Calculated properties

Ge2N2O (Cmc2_1, orthorhombic), +2% biaxial (100) strain at constant perpendicular cell length / GGA-PBE / computed band gap E_g: 2.31 eV